Simulation summary

Si: the Si(001) surface with 2 F and 1 O added, structure b1114a by PBEsol → energy relative to the starting structure -2.53 eV